Calculated properties

Crystal, Symmetry, Functional, Energy of formation [eV per atom]
LiNiMn2F7, Imma, r²SCAN+U, -2.7